Formula & Case & Functional & Remark & Quadrupole coupling C_Q of ¹⁷O [MHz] \\
\hline
amorphous Ga-Zn oxide (Ga:Zn = 1:1) & O atom (bonded to 2 Ga and 2 Zn; 2.43 Å from the defect) at an O vacancy (charge +2; the missing O was bonded to 4 Zn; nearest metals Zn at 2.3 Å, Zn at 2.5 Å, Zn at 2.7 Å, Zn at 2.7 Å and Ga at 3.3 Å) & LAK on r2SCAN geometries & such values missed their lab check; a learned potential made the glass & 2.70 \\